Computed values

DFT-PBEsol run on hexagonal In2Mg6Rh (P-62m, hexagonal) finished: ΔEf = -0.2 eV atom⁻¹
DFT (r2SCAN) run on orthorhombic HfNa2Rb2Te4 (C222, orthorhombic) finished: average electronic part of the relative permittivity = 3.779, n_avg (long-wavelength limit, mean over directions) = 1.944
DFT-PBEsol run on Zn3Se2Te (P3m1) finished: bulk elastic modulus = 59 GPa
DFT-PBEsol run on triclinic Ag2Ga2SSeTe2 (P1, triclinic) finished: polycrystalline shear wave velocity = 1.806 km s⁻¹, Debye temperature from elastic constants = 204.2 K
PET-OMat-S (machine-learned potential) run on tetragonal BaNiSn3 (I4mm, tetragonal) finished: ΔEf = -0.5 eV atom⁻¹
DFT (r2SCAN) run on monoclinic CdMgSe2TeZn (Pm, monoclinic) finished: harmonic average of the effective mass of holes over crystal directions = 0.360 m0, highest Γ-point phonon frequency of the simulation cell = 305.1 cm⁻¹, enthalpy of mixing ΔH_mix from the R3m end members MgCdZnTe3 and MgCdZnSe3 = 11.74 meV per atom
DFT (r2SCAN) run on tetragonal CuNi2Sn (I4/mmm, tetragonal) finished: near-Fermi-level density of states (DOS, window half-width ≈ 0.2 eV) = 0.544 states/eV per atom, Fermi velocity averaged over the Fermi surface = 5.354 10⁵ m/s
hybrid DFT (HSE06) run on tetragonal As4Ga3In (I-42m, tetragonal) finished: volume = 24 Å3/atom